Computed values

With r²SCAN, we obtain for a GdFeO3-type LaTiO3(100) slab (terminated by 2 O, with La beneath) a sphere-integrated magnetic moment of the topmost titanium atoms of 0.40 μB.
With r²SCAN+rVV10, we obtain for the (010) surface of AuSnF6 in P-1 (ending in F over F and F) a sphere-integrated magnetic moment of the topmost gold atoms of 0.61 μB.
Calculations on the (100) surface of CaIrO3 in Pnma (ending in 2 O over Ca) with r²SCAN yield a sphere-integrated magnetic moment of the topmost iridium atoms of 0.42 μB.
Calculations on a Ba2FeSbS5(100) slab in Pnma (S-terminated, with Sb beneath) with r²SCAN+rVV10 yield a sphere-integrated magnetic moment of the topmost iron atoms of 3.50 μB.
With r²SCAN, we obtain for a MgRu2O6(10-10) slab in P321 (O-terminated, with 2 O and MgRu beneath) a sphere-integrated magnetic moment of the topmost ruthenium atoms of 1.05 μB.
Calculations on a Ba3Fe2PtO9(10-10) slab in P63mc (terminated by half a layer of Ba2Fe2, with O beneath) with r²SCAN yield a sphere-integrated magnetic moment of the topmost iron atoms of 3.23 μB.
With r²SCAN, we obtain for a gamma-MnS(11-20) slab (MnS-terminated, with MnS beneath) a sphere-integrated magnetic moment of the topmost manganese atoms of 4.06 μB.
Calculations on a Ni2Te3O8(001) slab in C2/c (O-terminated, with Te beneath) with r²SCAN+U yield a sphere-integrated magnetic moment of the topmost nickel atoms of 1.66 μB.
With r²SCAN+U, we obtain for the (0001) surface of CaCrF6 in R-3 (ending in half a plane of Ca over 3 F) a sphere-integrated magnetic moment of the topmost chromium atoms of 1.56 μB.
Calculations on the (011) surface of Y2IrO6 in P21/c (ending in O over Y, O and O) with r²SCAN yield a sphere-integrated magnetic moment of the topmost iridium atoms of 1.06 μB.
Calculations on a Heusler Co2NbGa(110) slab (Co2NbGa-terminated, with Co2NbGa beneath) with r²SCAN yield a sphere-integrated magnetic moment of the topmost cobalt atoms of 1.00 μB.
Calculations on a VO2(001) slab in Pbca (O-terminated, with O and V beneath) with r²SCAN yield a sphere-integrated magnetic moment of the topmost vanadium atoms of 0.13 μB.
With r²SCAN+U, we obtain for a MgFe(CO3)2(10-2) slab in P-1 (terminated by 2 O, with MgFeC2O2 beneath) a sphere-integrated magnetic moment of the topmost iron atoms of 3.43 μB.
Calculations on a Ba2InMoO6(101) slab in I4/mmm (terminated by half a layer of In, with BaO3 beneath) with r²SCAN+U yield a sphere-integrated magnetic moment of the topmost molybdenum atoms of 0.00 μB.
Calculations on a ScZrIn(11-20) slab in P63/mmc (ScZrIn-terminated, with ScZrIn beneath) with r²SCAN yield a sphere-integrated magnetic moment of the topmost zirconium atoms of 0.64 μB.
Calculations on a layered perovskite Sr2IrO4(001) slab (O-terminated, with Sr beneath) with r²SCAN yield a sphere-integrated magnetic moment of the topmost iridium atoms of 0.42 μB.
Calculations on a Co5Al4Ge(001) slab in P4/mmm (terminated by half a layer of Ge, with Co beneath) with r²SCAN yield a sphere-integrated magnetic moment of the topmost cobalt atoms of 0.31 μB.
Calculations on a Ba4MnTaO8(111) slab in Cmmm (O-terminated, with 2 Ba beneath) with r²SCAN+U yield a sphere-integrated magnetic moment of the topmost manganese atoms of 3.26 μB.
Calculations on a Cr2(SO4)3(0001) slab in R-3 (Cr-terminated, with 3 O beneath) with r²SCAN+U yield a sphere-integrated magnetic moment of the topmost chromium atoms of 2.33 μB.
With r²SCAN, we obtain for a FeCoAl(11-20) slab in P3m1 (FeCoAl-terminated, with FeCoAl beneath) a sphere-integrated magnetic moment of the topmost iron atoms of 2.88 μB and a sphere-integrated magnetic moment of the topmost cobalt atoms of 1.50 μB.
Calculations on a CuMnHfSe4(011) slab in Imma (terminated by half a layer of Mn, with Cu beneath) with r²SCAN yield a sphere-integrated magnetic moment of the topmost manganese atoms of 4.11 μB.
With r²SCAN, we obtain for a CrP(100) slab in Pnma (P-terminated, with Cr beneath) a sphere-integrated magnetic moment of the topmost chromium atoms of 2.33 μB.
With r²SCAN, we obtain for a D022 Mn3Ge(112) slab (Mn3Ge-terminated, with Mn3Ge beneath) a sphere-integrated magnetic moment of the topmost manganese atoms of 3.78 μB.
Calculations on a MnNbF6(101) slab in P-1 (F-terminated, with 2 F beneath) with r²SCAN+U yield a sphere-integrated magnetic moment of the topmost niobium atoms of 0.43 μB and a sphere-integrated magnetic moment of the topmost manganese atoms of 4.18 μB.
Calculations on the (010) surface of GdAu in Cmcm (ending in Gd over Au) with r²SCAN yield a sphere-integrated magnetic moment of the topmost gadolinium atoms of 7.17 μB.
With r²SCAN, we obtain for the (100) surface of TlFe2S3 in P21/m (ending in S over Tl) a sphere-integrated magnetic moment of the topmost iron atoms of 3.06 μB.
Calculations on the (001) surface of MnSiO3 in Pbcn (ending in O over SiO) with r²SCAN+U yield a sphere-integrated magnetic moment of the topmost manganese atoms of 3.98 μB.
With r²SCAN, we obtain for the (10-12) surface of SrRhTeO6 in P-31c (ending in 4 O over RhTe) a sphere-integrated magnetic moment of the topmost rhodium atoms of 0.67 μB.
Calculations on a Gd2Ti2O7(100) slab in Cmc21 (Gd2Ti2O7-terminated, with Gd2Ti2O7 beneath) with r²SCAN yield a sphere-integrated magnetic moment of the topmost gadolinium atoms of 6.80 μB.
Calculations on a MnSnSb(010) slab in Fmmm (terminated by half a layer of Sb, with Sn beneath) with r²SCAN yield a sphere-integrated magnetic moment of the topmost manganese atoms of 3.72 μB.
Calculations on a NiCN2(10-10) slab in P63/mmc (CN2-terminated, with 2 Ni beneath) with r²SCAN yield a sphere-integrated magnetic moment of the topmost nickel atoms of 1.44 μB.
Calculations on an Y3Co2Ge4(010) slab in C2/m (Y3Co2Ge4-terminated, with Y3Co2Ge4 beneath) with r²SCAN yield a sphere-integrated magnetic moment of the topmost cobalt atoms of 1.74 μB.